the gas-phase reaction HfI4 + SiH(OSiH3)3 → HfHI3 + SiI(OSiH3)3, second reactant: a molecular model of a hydride; surface modeled: silica
functional: PBE0-D3(BJ)//ωB97X-D3(BJ)
remark: not checked against measurements; the saddle lies below the separated products; another of the model's groups binds in the highest saddle, which may lie too low
enthalpy barrier at 298 K with respect to the free reactants on the singlet potential energy surface: 46.2 kJ mol⁻¹